Simulation summary

rhombohedral CaNi$_2$As$_2$O$_8$ in R$\bar{3}$, #148 by r2SCAN+U → nearest-neighbour As–O distance 1.65 Å, nearest-neighbour Ni–O distance 2.05 Å, nearest-neighbour Ca–O distance 2.83 Å
monoclinic Co$_3$Mg$_2$ in C2/m, #12 by DFT (r2SCAN) → shortest Co–Co distance 2.34 Å, nearest-neighbour Mg–Co distance 2.66 Å, shortest Mg–Mg distance 2.72 Å
monoclinic RaSeF in C2/m, #12 by r2SCAN+rVV10 → shortest Se–Se distance 2.38 Å, nearest-neighbour Ra–F distance 2.74 Å
CuCrSnS4 in Imma by DFT (r2SCAN) → nearest-neighbour Cu–S distance 2.30 Å, nearest-neighbour Cr–S distance 2.43 Å, nearest-neighbour Sn–S distance 2.54 Å
SrHg4F10 in I4/m by DFT (r2SCAN) → nearest-neighbour Hg–F distance 2.40 Å, nearest-neighbour Sr–F distance 2.47 Å
orthorhombic Mn$_2$Zr$_4$Ge$_5$ in Ibam, #72 by DFT (r2SCAN) → nearest-neighbour Mn–Ge distance 2.54 Å, nearest-neighbour Zr–Ge distance 2.65 Å, shortest Ge–Ge distance 2.70 Å
C15H12Cl2O2 in P-1 by r2SCAN+rVV10 → nearest-neighbour H–O distance 1.01 Å, nearest-neighbour C–H distance 1.08 Å, nearest-neighbour C–O distance 1.23 Å, shortest C–C distance 1.39 Å, nearest-neighbour C–Cl distance 1.74 Å
orthorhombic HgBaGeS$_4$ in Ama2, #40 by r2SCAN+rVV10 → nearest-neighbour Ge–S distance 2.18 Å, nearest-neighbour Hg–S distance 2.43 Å, nearest-neighbour Ba–S distance 3.20 Å
hexagonal VTiCAs in P$\bar{6}$m2, #187 by DFT (r2SCAN) → nearest-neighbour V–C distance 2.10 Å, nearest-neighbour Ti–C distance 2.14 Å, nearest-neighbour V–As distance 2.53 Å, nearest-neighbour Ti–As distance 2.61 Å
trigonal Mn$_2$PbCs$_3$Br$_9$ in P$\bar{3}$m1, #164 by r2SCAN+U+rVV10 → nearest-neighbour Mn–Br distance 2.66 Å, nearest-neighbour Pb–Br distance 2.94 Å, nearest-neighbour Cs–Br distance 3.87 Å
Rb6Au3ICl2 in C2/m by r2SCAN+rVV10 → nearest-neighbour Rb–Cl distance 3.28 Å, nearest-neighbour Rb–Au distance 3.34 Å, nearest-neighbour Rb–I distance 3.51 Å
monoclinic Ir$_2$NiLa$_4$ in C2/m, #12 by DFT (r2SCAN) → nearest-neighbour Ni–Ir distance 2.61 Å, nearest-neighbour La–Ir distance 2.82 Å
rhombohedral DyLi$_3$Se$_3$ in R$\bar{3}$, #148 by DFT (r2SCAN) → nearest-neighbour Li–Se distance 2.54 Å, nearest-neighbour Dy–Se distance 2.85 Å
monoclinic VHf$_2$Te$_6$ in C2/m, #12 by r2SCAN+rVV10 → nearest-neighbour V–Te distance 2.77 Å, nearest-neighbour Hf–Te distance 2.83 Å
hexagonal TiHfCSe in P6$_3$mc, #186 by DFT (r2SCAN) → nearest-neighbour Ti–C distance 2.21 Å, nearest-neighbour Hf–C distance 2.28 Å, nearest-neighbour Ti–Se distance 2.65 Å
orthorhombic DyGdSe$_2$I$_2$ in Pmm2, #25 by r2SCAN+rVV10 → nearest-neighbour Dy–Se distance 2.84 Å, nearest-neighbour Gd–Se distance 2.85 Å, nearest-neighbour Dy–I distance 3.03 Å, nearest-neighbour Gd–I distance 3.05 Å